Within PBE0-D3(BJ)//ωB97X-D3(BJ), the gas-phase insertion MoH2(EtCp)2 + SiH2 → MoH(EtCp)2(SiH3) (remark: the same calculation in ωB97M-V missed its lab check on activation energies) is found to have a relative enthalpy ΔH of the singlet TS in step 1 of 2 at 298 K (separated reactants as zero) of -117.9 kJ/mol.
the dissociative ionization channel e⁻ + Co(SiH$_3$)(CO)$_4$ → Co(SiH$_3$)(CO)$_3$⁺ + CO + 2e⁻ (gas phase, rearranged cation) was studied in PBE0-D3(BJ)//ωB97X-D3(BJ) (remark: not checked against measurements; the double hybrid and the other functionals disagree), where its thermochemical threshold E$_{th}$(0 K) equals 8.95 eV.
Within r2SCAN+rVV10, the band of the rock of NH2 bonded to Hf (mixed with the Hf-N stretch of NH2 bonded to Hf; 2 modes per cell) at the reacting site after the step O-HfBr3* + NH3 → O-HfBr2(NH2)* + HBr (earlier: HfBr4 binds at O-H and loses Br as HBr) on α-cristobalite SiO2(101) with 4.9 single silanols per nm² (1.6 nm² cell) (remark: such values missed their lab check in r2SCAN+rVV10; the product may have lower forms; less sure, as it couples to atoms that were held) is found to have a harmonic wave number of the lowest-energy mode in the band of 589 cm-1 and a max. harmonic freq. in the band of 600 cm-1.
A Cl atom (bonded to Ga of the surface) of reacted SiH2Cl2 (split into SiH2 (on O) and 2 × Cl (on Ga)) on bare β-Ga2O3(010) (coverage 0.73 per nm²) was studied in r2SCAN+rVV10 (remark: the surface is metastable, as it has a lower form; other products may be lower), where its adsorbate–surface Cl–Ga bond length equals 2.14 angstrom and its height along the surface normal, measured from the adsorbate-free slab's topmost heavy atom equals 2.0 angstrom.
Within BEEF-vdW on rescaled rev-vdW-DF2 geometries, In in place of one Al atom 4.2 Å below the Al/Ru-terminated RuAl(110) surface (remark: the same calculation in rev-vdW-DF2 missed its lab check on pure metals) is found to have a formation energy of substitutional In at the Al site relative to InH$_3$(g) − 3/2 H$_2$(g) and Al(s) of 0.13 eV.
Within r2SCAN meta-GGA, an ordered alloy with As on 1 of 16 W sites in tungsten (Im$\bar{3}$m) (W$_{15}$As (Pm-3m), neutral cell, [100] uniaxial tension with lateral and shear stresses relaxed) is found to have a relative change in volume ΔV/V$_0$ under 14.2% tensile strain of 4.1 %, a relative change in volume ΔV/V$_0$ under 15% tensile strain of 4.2 %, a relative change in volume ΔV/V$_0$ under 16.2% tensile strain of 4.2 % and a relative change in volume ΔV/V$_0$ under 17.5% tensile strain of 4.2 %.
gas-phase ligand exchange between TaH$_2$Cl$_3$ and SiH$_4$ to form TaH$_3$Cl$_2$ and SiH$_3$Cl was studied in PBE0-D3(BJ)//ωB97X-D3(BJ) (remark: not checked against measurements), where its singlet TS enthalpy relative to isolated reactants (T = 298 K) equals 69.2 kJ/mol.
the elementary step Ir(cyclo[C(CH$_2$CH$_2$)CHCHCHCH])(COD)* → Ir(COD)* + cyclo[C(CH$_2$CH$_2$)CHCHCHCH]* over Ir(100) (cod: 1,5-cyclooctadiene) was studied in harmonic transition-state theory on r2SCAN+rVV10//rev-vdW-DF2 (remark: the same calculation in rev-vdW-DF2 missed its lab check on barriers; an adsorbate's ring lies on the surface, and has nearly left its metal; close to its periodic image, so may depend on the cell's size; the barrier may be far too high, as the path may not begin at the reactant's lowest pose; no saddle, as the path falls straight to the products), where its log10(k$_1$/s⁻¹), forward step, T = 200 °C equals 6.7, its log10(k$_1$/s⁻¹), forward step, T = 300 °C equals 7.7 and its log10(k$_1$/s⁻¹), forward step, T = 400 °C equals 8.4.
Al$_{\mathrm{Hf}}$-Cu$_{\mathrm{i}}$ in monoclinic hafnia (charge -1, spin 1/2, about C1 symmetry, nucleus: Hf with 7 O at 2.08 to 2.28 Å and 1 Cu at 2.60 Å, 2.6 Å from the atom with the most spin) was studied in HSE06 hybrid DFT (remark: hardly checked against measurements for such a metal; this charge is never the stable one; the orbital term is left out, and may be large; the isotropic part lacks core polarization), where its isotropic hyperfine coupling constant of ¹⁷⁷Hf equals 27.0 MHz and its ¹⁷⁷Hf anisotropic hyperfine parameter b (A∥ = a + 2b) equals 8.08 MHz.
Within HSE06 hybrid DFT, interstitial H in a stack of amorphous Ta2O5 between TiN(001) electrodes with 5.2 more O per nm² (3.3 Å inside the electrode from interface 1, 8.6×10¹³ per cm²) (remark: one site in one model) is found to have an atoms-in-molecules (AIM) net charge on the hydrogen atom of -0.39 e.
the reaction Ti(CH3)2Cp2* → Ti(CH2)(CH3)Cp2* + H* on Si-terminated C54-TiSi2(111) precovered with 5.5 I per nm² (1.82 nm² of surface per periodic cell) was studied in rev-vdW-DF2 (remark: the layer rearranges into a higher form than its reference, and a lower one may exist), where its C-H bond length in the transition state (breaking bond) equals 1.55 angstrom, its rigid-slab imaginary frequency at the first-order saddle point, given as a positive number equals 1105 cm-1, its total net Bader charge of the adsorbed species in the TS geometry equals -0.57 e and its E$_{ZPE}$(TS) − E$_{ZPE}$(IS) equals -0.12 eV.
Within rev-vdW-DF2//r2SCAN+rVV10, the reaction Sc(acnac)2* + F* + Hacnac(g) → Sc(acnac)3* + HF(g) (acnac = 4-iminopent-2-en-2-olate) at a top Sc atom (originally bonded to 5 F) on ScF$_3$(100) slab at its fivefold-coordinated site (simulation cell with a 1.62 nm² cross-section parallel to the surface) (remark: not checked against measurements; a state may be metastable; crowded by its periodic images; includes a rearrangement of the surface) is found to have a ΔE$_{uptake}$ of the ligand of 0.77 eV.
the reaction of adsorbed RhH(CO)$_4$ with adsorbed O to give adsorbed RhH(CO)$_3$ and adsorbed CO$_2$ on Rh(111) pre-covered with 10.2 O atoms per nm² (1.57 nm² of surface per periodic cell) was studied in RPBE//rev-vdW-DF2 (remark: it may split as it lands; the barrier may be too high, as the path starts above the reactants' lowest state), where its activation barrier from reactants adsorbed at infinite separation equals 1.40 eV.
the first intermediate in the aqueous cleavage of the Si-N bond of Si(SiH3)2(NH2)-NHSiH3 (a cluster model of silicon-rich nitride) by HF (3 further explicit waters, etchant at 1 mol/L, associative path; at this point: adduct) was studied in B3LYP-D4/C-PCM, where its r(Si–N_leaving) equals 1.758 angstrom, its d(Si–F) of the new bond equals 1.766 angstrom and its angle between the newly formed bond and the leaving-group bond equals 90 deg.
Within r2SCAN meta-GGA, an In atom (bonded to 5 O at 2.03 to 2.47 Å) in a-InGaZnO (In:Ga:Zn = 1:3:2) (undefected host, quenched structure no. 6) (remark: such values missed their lab check, which had only other elements; a learned potential made the glass) is found to have a C_Q(¹¹⁵In) of -380 MHz and a quadrupolar asymmetry of 0.54.
Nb on Zr's site next to interstitial O in monoclinic ZrO2 (P21/c) (charge -2, spin 1/2, about C1 symmetry) was studied in HSE06 hybrid DFT, where its total spin population on the Nb atoms equals 0.78 electrons, its total spin population on the O atoms equals 0.18 electrons and its total spin population on the Zr atoms equals 0.04 electrons.